Simulation summary

SrPbSn$_2$O$_6$ [I$\bar{4}$2m] by GGA-PBEsol -> ε$_∞$ (isotropic average) 5.371, long-wavelength index of refraction (isotropic average) 2.317
Mg$_2$Zn$_3$O$_5$ [C2] by GGA-PBEsol -> ε$_∞$ (isotropic average) 4.028, long-wavelength index of refraction (isotropic average) 2.007
barium hydride nitride (Ba$_2$NH) [P$\bar{3}$m1] by GGA-PBEsol -> ε$_∞$ (isotropic average) 7.832, long-wavelength index of refraction (isotropic average) 2.799
LiAgHgBr$_4$ [I$\bar{4}$] by GGA-PBEsol -> ε$_∞$ (isotropic average) 4.307, long-wavelength index of refraction (isotropic average) 2.075
KBiSeTe [R3m] by GAM (remark: doubtful) -> ε$_∞$ (isotropic average) 10.29, long-wavelength index of refraction (isotropic average) 3.207
HfZr2TiO8 [Imm2] by GGA-PBEsol -> ε$_∞$ (isotropic average) 5.650, long-wavelength index of refraction (isotropic average) 2.377
MgZn$_2$SnSe$_4$ [I$\bar{4}$2m] by GGA-PBEsol -> ε$_∞$ (isotropic average) 7.833, long-wavelength index of refraction (isotropic average) 2.799
CsCl-type caesium auride [Pm$\bar{3}$m] by GGA-PBEsol (remark: doubtful) -> ε$_∞$ (isotropic average) 6.161, long-wavelength index of refraction (isotropic average) 2.482
AlGa3O4 [C2] by AK13 -> ε$_∞$ (isotropic average) 4.012, long-wavelength index of refraction (isotropic average) 2.003
Ca$_2$Al$_2$SiGeO$_8$F$_2$ [C2] by GGA-PBEsol -> ε$_∞$ (isotropic average) 3.070, long-wavelength index of refraction (isotropic average) 1.752
YAl$_2$InN$_4$ [C2/m] by GGA-PBEsol -> ε$_∞$ (isotropic average) 7.770, long-wavelength index of refraction (isotropic average) 2.788
strontium zincate (SrZnO$_2$) [P3$_1$21] by GGA-PBEsol -> ε$_∞$ (isotropic average) 4.007, long-wavelength index of refraction (isotropic average) 2.002, double refraction (n$_e$ − n$_o$) 0.007
Sc$_2$C$_3$N$_6$ [C2/m] by GGA-PBEsol -> ε$_∞$ (isotropic average) 5.902, long-wavelength index of refraction (isotropic average) 2.429
BaRa$_3$F$_8$ [Pm$\bar{3}$m] by r2SCAN+D3(BJ) -> ε$_∞$ (isotropic average) 2.299, long-wavelength index of refraction (isotropic average) 1.516, double refraction (n$_e$ − n$_o$) 0.000
Rb2Li4Ac2BiSb3 [Cm] by GGA-PBEsol (remark: doubtful) -> ε$_∞$ (isotropic average) 10.41, long-wavelength index of refraction (isotropic average) 3.226
CsKSiF6 [F-43m] by GGA-PBEsol -> ε$_∞$ (isotropic average) 1.967, long-wavelength index of refraction (isotropic average) 1.402, double refraction (n$_e$ − n$_o$) 0.000